First-principles data

trirutile CoSb2O6, temperature: 300 K by r2SCAN+U → lattice thermal conductivity 27 W/(m K), isotopically pure lattice thermal conductivity 28 W/(m K), lattice thermal conductivity in 100 nm grains 14 W/(m K), lattice thermal diffusivity 10 mm²/s, isochoric heat capacity 2.68 MJ/(m³ K), heat capacity weighted anharmonic linewidth percent of frequency 0.84
nickel palladium oxide Ni2PdO4 (Cmmm) by r2SCAN+U → formation energy -0.95 eV per atom
barium gallium tin arsenide Ba2GaSnAs (P2_1/m), mobile electrons by r2SCAN + spin-orbit coupling (remark: The undoped crystal's own electrons and holes change the coefficient by 10 μV/K or more up to 10¹⁹ per cm³ at 300 K, up to 10²⁰ at 600 K and up to 10²⁰ at 900 K, and the second set's often at heavier doping and lower temperature too. Those values, of which some even have their sign reversed, hang on the gap, and on giving electrons and holes the same relaxation time. r2SCAN usually makes a gap too narrow. HSE06 gives these bands a gap of 0.22 eV) → Seebeck coefficient at 900 K (doping 1e+18 per cm³) 16 μV/K, Seebeck coefficient at 900 K (doping 1e+19 per cm³) 9 μV/K, Seebeck coefficient at 900 K (doping 1e+20 per cm³) -65 μV/K, Seebeck coefficient at 900 K (doping 1e+21 per cm³) -100 μV/K
Sr2ZnS3 (Pnma) by r2SCAN → highest phonon frequency 331 cm-1, highest longitudinal phonon frequency at gamma 331 cm-1, mean phonon frequency 171 cm-1, Debye temperature of the mean phonon frequency 328 K, widest phonon gap 0 cm-1, zero point energy 31.8 meV/atom